Q: What does r²SCAN give for AuYLaGe (Amm2, No. 38)?
A: The formation energy is -0.9 eV per atom.